According to PET-OMat-S (machine-learned potential), tetragonal AlInN2 in P4/mmm, tetragonal has a volume of 11.0 Å3/atom.
According to SevenNet-l3i5 (machine-learned potential), trigonal Ge3Sn in P3m1, trigonal has a volume of 26.5 Å3/atom.
According to PBE, Cs4NaAgTa2S8 in F222 has a volume of 35.2 Å3/atom.
At the r2SCAN+D3(BJ) level, monoclinic In6SSe5 in Cm, monoclinic shows a volume of 29.0 Å3/atom.